When the gas-phase abstraction Al(N(CH3)2)3 + O → Al(CH3NCH2)(N(CH3)2)2 + OH is calculated with PW6B95-D3(BJ)//ωB97X-D3(BJ) (remark: the same calculation in ωB97M-V missed its lab check on activation energies; the saddle lies below the separated products), the TS enthalpy relative to isolated reactants (triplet surface, T = 298 K) is -196.6 kJ mol⁻¹.
We ran PW6B95-D3(BJ)//ωB97X-D3(BJ) on the silylation channel of the gas-phase Ta(CH3O)5 + Si2H6 reaction leading to Ta(CH3O)4(SiH3) + SiH3OCH3 (remark: not checked against measurements) and found that its ΔH‡(298 K) relative to separated reactants on the singlet surface is 65.5 kJ mol⁻¹.
When the gas-phase conversion of SiH3N(CH3)2 to SiH3OCH2CH3 via protonolysis by CH3CH2OH with release of HN(CH3)2 is calculated with CCSD(T)//ωB97X-D3(BJ) (remark: the same calculation in ωB97M-V missed its lab check on activation energies), the ΔH‡(298 K) relative to separated reactants on the singlet surface is 54.0 kJ mol⁻¹.
When the homogeneous gas-phase reaction of the V(N(CH3)2)4 precursor with SiH4 (silylated product V(N(CH3)2)3(SiH3), byproduct HN(CH3)2) is calculated with PW6B95-D3(BJ)//ωB97X-D3(BJ) (remark: not checked against measurements), the ΔH‡ (298 K, doublet path, vs. separated reactants) is 133.1 kJ mol⁻¹.
We ran PBE0-D3(BJ)//ωB97X-D3(BJ) (ωB97X-V for some structures) on the silylation channel of the gas-phase MoBr4 + SiHCl3 reaction leading to Mo(SiCl3)Br3 + HBr (remark: not checked against measurements) and found that its TS enthalpy relative to isolated reactants (triplet surface, T = 298 K) is 120.4 kJ mol⁻¹.
We ran r2SCAN-D4//ωB97X-D3(BJ) on the gas-phase protolysis MoH2(EtCp)2 + HCOOH → MoH(EtCp)2(HCOO) + H2 (remark: the same calculation in ωB97M-V missed its lab check on activation energies) and found that its ΔH‡(298 K) relative to separated reactants on the singlet surface is 120.3 kJ mol⁻¹.
We ran PW6B95-D3(BJ)//ωB97X-D3(BJ) on the vapor-phase conversion of IrCl(CO)2 into IrH(CH3O)Cl(CO)2 via CH3OH oxidative addition (remark: the same calculation in ωB97M-V missed its lab check on activation energies) and found that its ΔH‡(298 K) relative to separated reactants on the singlet surface is 38.5 kJ mol⁻¹.
When the metathesis reaction GeH4 + Al(C2H5)3 → GeH3CH2CH3 + AlH(C2H5)2 in the gas phase is calculated with r2SCAN-D4//ωB97X-D3(BJ) (remark: not checked against measurements), the ΔH‡(298 K) relative to separated reactants on the singlet surface is 90.6 kJ mol⁻¹.
We ran CCSD(T)//ωB97X-D3(BJ) on the gas-phase reaction of SnCl4 with CH3CH(CH3)OH to form Sn(CH3CH(CH3)O)Cl3 by proton transfer and HCl elimination (remark: the same calculation in ωB97M-V missed its lab check on activation energies; the saddle lies below the separated products; its basis overbinds saddles with such heavy atoms, so the barrier is probably too low) and found that its ΔH‡(298 K) relative to separated reactants on the singlet surface is 35.6 kJ mol⁻¹.
When the gas-phase abstraction reaction Al(CH3CH(CH3)O)(CH3)2 + F → Al(CH3C(CH3)O)(CH3)2 + HF is calculated with ωB97M-V//ωB97X-D3(BJ) (remark: this method missed its lab check on activation energies; the saddle lies below the separated products), the ΔH‡ (298 K, doublet path, vs. separated reactants) is -240.2 kJ mol⁻¹.
When the gas-phase protolysis SiCl(CH3)3 + PH3 → CH3SiCl(CH3)PH2 + CH4 is calculated with r2SCAN-D4//ωB97X-D3(BJ) (remark: the same calculation in ωB97M-V missed its lab check on activation energies), the ΔH‡(298 K) relative to separated reactants on the singlet surface is 249.7 kJ mol⁻¹.
When the gas-phase conversion of SiBr3I to SiBr2I2 via protonolysis by HI with release of HBr is calculated with PW6B95-D3(BJ)//ωB97X-D3(BJ) (remark: the same calculation in ωB97M-V missed its lab check on activation energies), the ΔH‡(298 K) relative to separated reactants on the singlet surface is 158.2 kJ mol⁻¹.
We ran r2SCAN-D4//ωB97X-D3(BJ) on the gas-phase abstraction Ru(PhEt)(chd) + F → Ru(cyclo[C(CHCH3)CHCHCHCHCH])(chd) + HF (PhEt: ethylbenzene, chd: 1,3-cyclohexadiene) (remark: the same calculation in ωB97M-V missed its lab check on activation energies) and found that its ΔH‡ (298 K, doublet path, vs. separated reactants) is -201.3 kJ mol⁻¹.
We ran PW6B95-D3(BJ)//ωB97X-D3(BJ) on the gas-phase conversion of Si(CH3)(OCH3)3 to Si(OCH3)4 via protonolysis by CH3OH with release of CH4 (remark: the same calculation in ωB97M-V missed its lab check on activation energies) and found that its ΔH‡(298 K) relative to separated reactants on the singlet surface is 155.5 kJ mol⁻¹.
When the gas-phase conversion of GeH3F to GeH2F2 via protonolysis by HF with release of H2 is calculated with r2SCAN-D4//ωB97X-D3(BJ) (remark: the same calculation in ωB97M-V missed its lab check on activation energies), the ΔH‡(298 K) relative to separated reactants on the singlet surface is 105.3 kJ mol⁻¹.
When the metathesis reaction RhH(CO)4 + Ga(CH3)3 → Rh(CH3)(CO)4 + GaH(CH3)2 in the gas phase is calculated with ωB97M-V//ωB97X-D3(BJ) (remark: not checked against measurements; a far lower saddle may exist), the ΔH‡(298 K) relative to separated reactants on the singlet surface is 169.2 kJ mol⁻¹.
When the metathesis reaction MoO(CH3)2Cl2 + Al(CH3)3 → MoO(CH3)3Cl + Al(CH3)2Cl in the gas phase is calculated with PW6B95-D3(BJ)//ωB97X-D3(BJ) (ωB97X-V for some structures) (remark: not checked against measurements), the ΔH‡(298 K) relative to separated reactants on the singlet surface is -34.5 kJ mol⁻¹.
We ran ωB97M-V//ωB97X-D3(BJ) on the gas-phase conversion of GeCl3OCH3 to GeCl2(OCH3)2 via protonolysis by CH3OH with release of HCl (remark: this method missed its lab check on activation energies) and found that its ΔH‡(298 K) relative to separated reactants on the singlet surface is 55.9 kJ mol⁻¹.
We ran ωB97M-V//ωB97X-D3(BJ) (ωB97X-V for some structures) on the gas-phase protolysis Ru(CH3)Cp(CO)2 + HCOOH → Ru(HCOO)(CH3)(CO)2 + CpH (remark: this method missed its lab check on activation energies; part of the path wasn't followed, so the barrier may be higher) and found that its ΔH‡(298 K) relative to separated reactants on the singlet surface is 143.3 kJ mol⁻¹.
We ran PBE0-D3(BJ)//ωB97X-D3(BJ) on the gas-phase protolysis MoOF4 + (CH3)3CNH2 → MoO((CH3)3CNH)F3 + HF (remark: the same calculation in ωB97M-V missed its lab check on activation energies) and found that its ΔH‡(298 K) relative to separated reactants on the singlet surface is 17.1 kJ mol⁻¹.
When the gas-phase abstraction Nb((CH3)3CN)(N(CH3)2)3 + CH3 → Nb((CH3)3CN)(CH3NCH2)(N(CH3)2)2 + CH4 is calculated with r2SCAN-D4//ωB97X-D3(BJ) (remark: the same calculation in ωB97M-V missed its lab check on activation energies), the ΔH‡ (298 K, doublet path, vs. separated reactants) is 15.5 kJ mol⁻¹.
We ran ωB97M-V//ωB97X-D3(BJ) on the gas-phase oxidative addition Pt(CH3)2(CO) + H2O → PtH(CH3)2(OH)(CO) (remark: this method missed its lab check on activation energies) and found that its ΔH‡(298 K) relative to separated reactants on the singlet surface is 105.5 kJ mol⁻¹.
We ran CCSD(T)//ωB97X-D3(BJ) on the gas-phase reaction SiCl(CH3)2(N(CH3)2) + HCl → SiCl2(CH3)(N(CH3)2) + CH4 (remark: the same calculation in ωB97M-V missed its lab check on activation energies) and found that its ΔH‡(298 K) relative to separated reactants on the singlet surface is 162.6 kJ mol⁻¹.
We ran ωB97M-V//ωB97X-D3(BJ) on the insertion reaction SiH2I2 + SiHCl → SiH2ClSiHI2 in the gas phase (remark: this method missed its lab check on activation energies) and found that its ΔH‡(298 K) relative to separated reactants on the singlet surface is 0.8 kJ mol⁻¹.
When the gas-phase protolysis Cu(dmap)2 + (CH3)2NNH2 → Cu(CH3N(CH3)NH)(dmap) + Hdmap (Hdmap: 1-dimethylamino-2-propanol, dmap: 1-dimethylamino-2-propoxide) is calculated with PBE0-D3(BJ)//ωB97X-D3(BJ) (remark: the same calculation in ωB97M-V missed its lab check on activation energies; the saddle lies below the separated products), the ΔH‡ (298 K, doublet path, vs. separated reactants) is 10.5 kJ mol⁻¹.
When the gas-phase conversion of Zr(OH)F3 to Zr(OH)2F2 via protonolysis by H2O with release of HF is calculated with CCSD(T)//ωB97X-D3(BJ) (remark: the same calculation in ωB97M-V missed its lab check on activation energies; the saddle lies below the separated products; its basis overbinds saddles with such heavy atoms, so the barrier is probably too low), the ΔH‡(298 K) relative to separated reactants on the singlet surface is 5.5 kJ mol⁻¹.
When the gas-phase abstraction SiH(N(CH3)2)3 + CH3 → Si(N(CH3)2)3 + CH4 is calculated with PW6B95-D3(BJ)//ωB97X-D3(BJ) (remark: the same calculation in ωB97M-V missed its lab check on activation energies), the ΔH‡ (298 K, doublet path, vs. separated reactants) is 23.8 kJ mol⁻¹.
We ran PW6B95-D3(BJ)//ωB97X-D3(BJ) on the metathesis reaction MoF5 + SiCl4 → MoClF4 + SiCl3F in the gas phase (remark: not checked against measurements) and found that its ΔH‡ (298 K, doublet path, vs. separated reactants) is 25.1 kJ mol⁻¹.
When the gas-phase ligand exchange MoHCp(CO)3 + Zn(C2H5)2 → Mo(C2H5)Cp(CO)3 + ZnH(C2H5) is calculated with ωB97M-V//ωB97X-D3(BJ) (remark: not checked against measurements; a lower saddle may exist), the ΔH‡(298 K) relative to separated reactants on the singlet surface is 189.0 kJ mol⁻¹.
We ran ωB97M-V//ωB97X-D3(BJ) on the metathesis reaction WH(CH3)5 + SiH4 → WH2(CH3)4 + SiH3CH3 in the gas phase (remark: not checked against measurements) and found that its ΔH‡(298 K) relative to separated reactants on the singlet surface is 30.7 kJ mol⁻¹.
We ran PBE0-D3(BJ)//ωB97X-D3(BJ) on the gas-phase protolysis Nb((CH3)3CN)(N(CH3)2)3 + (CH3)3CNH2 → Nb((CH3)3CNH)((CH3)3CN)(N(CH3)2)2 + HN(CH3)2 (remark: the same calculation in ωB97M-V missed its lab check on activation energies) and found that its ΔH‡(298 K) relative to separated reactants on the singlet surface is 9.9 kJ mol⁻¹.
We ran PBE0-D3(BJ)//ωB97X-D3(BJ) on the metathesis reaction MoO(CH3)3Cl + Al(CH3)3 → MoO(CH3)4 + Al(CH3)2Cl in the gas phase (remark: not checked against measurements; the saddle lies below the separated products; a lower saddle may exist) and found that its ΔH‡(298 K) relative to separated reactants on the singlet surface is -26.9 kJ mol⁻¹.